r²SCAN+DMFT at 600 K with U = 4 eV and a fixed double counting, paramagnetic run on Mo3B2 (space group P4/mbm), u: 4.0, double counting: fixed, bands: r2scan, kelvin: 600 finished: energy gap from paramagnetic DMFT = 0.0 eV, mass renormalisation factor within DMFT = 1.11, γ_DMFT per f.u. = 5.9 mJ/(mol K²), largest PM-state long-lived site magnetic moment along one axis calculated with DMFT = 0.10 μB, maximum root-mean-square z component of the instantaneous local moment in DMFT = 1.716 μB
r2SCAN run on BaPt3Si (space group P4mm) finished: mass per unit volume = 12.63 g/cc, signed distance to the hull of all other phases (positive above) = 21 meV per atom, cohesive energy = 5.65 eV atom⁻¹, total DOS at the Fermi energy = 0.19 per eV per atom
r²SCAN+rVV10 run on ZnBe2Te3 (space group Imm2), (100) surface plane finished: surface energy per unit area = 0.53 J/m2
r2SCAN run on YTcI (space group R-3m) finished: theoretical band gap Eg = 0.00 eV
r2SCAN run on Hf2MoSi2 (space group P4/mbm), (201) surface plane finished: workfunction = 4.38 eV
PBEsol+DMFT at 600 K run on CaV2O4 (space group Pnma) finished: share of a single magnetic ion species in the poorer gap edge's states by dynamical mean field theory (DMFT) = 88 %
r2SCAN run on Hf2Zr3In3 (space group Immm) finished: cell volume per atom = 22.1 Å³ per atom
r2SCAN run on Cs3IrO4 (space group Pnma) finished: theoretical smallest direct band-gap energy Eg,dir = 0.63 eV, theoretical Eg (with SOC) = 0.62 eV
r2SCAN run on Cr5GeB2 (space group I4/mcm) finished: shear modulus μ = 139.5 GPa, Young's modulus E = 322 GPa
r2SCAN run on NbCrSi (space group P-62m) finished: shear modulus μ = 113 GPa, Young's modulus E = 279 GPa
HSE06 run on MnWO4 (space group P2/c) finished: total magnetic moment per atom = 0.00 μB/atom
r²SCANh run on KGe3As3 (space group Pnma) finished: theoretical smallest direct band-gap energy Eg,dir = 1.78 eV, mass per unit volume = 4.25 g/cc, signed distance to the hull of all other phases (positive above) = 21 meV per atom
r²SCAN+rVV10 run on ScSbS3 (space group P2_1/m) finished: cell volume per atom = 23.2 Å³ per atom
r²SCAN+rVV10 run on orthoferrite SmFeO3 (space group Pnma) (remark: 4f moments left out) finished: total magnetic moment per atom = 0.00 μB/atom; vs experimental value: saturation moment per atom = 0.0082 μB (orthoferrite, in a saturating field, weak ferromagnetic moment of canted antiferromagnet)
r2SCAN run on Li2Sr3Sc2O5S2 (space group I4/mmm) finished: E_f = -2.93 eV atom⁻¹
HSE06 run on CuIn3P2S2 (space group P-4m2) finished: theoretical band gap Eg = 1.06 eV
r2SCAN run on SrAl2Sb2O7 (space group R32) finished: total magnetic moment per atom = 0.00 μB/atom
AFQMC on cohesion (with the RPA's size correction) run on B4 ZnO finished: atomisation energy per atom calculated with AFQMC = 3.82 eV atom⁻¹, correlation fraction of the cohesive energy (E_coh^corr/E_coh) = 40 %; vs experimental value: cohesive energy = 173.8 kcal/mol, or 3.768 eV per atom (atomization energy per formula unit)
r2SCAN run on CaBeO2 (space group P3121), (02-21) surface finished: surface energy per unit area = 1.42 J/m2
r²SCAN+rVV10 run on Ba3SnN (space group P6_3/mmc) finished: E_f = -0.78 eV atom⁻¹
r2SCAN run on Cu8Ag (space group I4/mmm), (211) surface plane finished: surface energy per unit area = 1.62 J/m2
r²SCAN, harmonic run on Ba2Sb2O7 (space group Imma) finished: min. optical phonon freq. at Γ (DFT-r2SCAN, neg. if imag.) = 42 cm⁻¹, frequency of the top phonon branch at Γ at the r2SCAN level, ignoring LO-TO splitting = 735 cm⁻¹, lowest cell-doubling phonon frequency (r2SCAN, negative if imaginary) = 46 cm⁻¹, max. imag. phonon freq. (r2SCAN, listed as negative, 0 if none) = 0 cm⁻¹, highest lattice vibrational frequency from the r2SCAN meta-GGA = 755 cm⁻¹, average phonon frequency (r2SCAN) = 324 cm⁻¹
r2SCAN run on TbRh3B2 (space group P6/mmm), ISPIN = 1 finished: E_f = -0.79 eV atom⁻¹
DD-r²SCANH with spin-orbit coupling run on Cs2SnO2 (space group P-1) finished: difference between the lowest direct and fundamental band gaps (E_dir − Eg) in DD-r2SCANH = 0.00 eV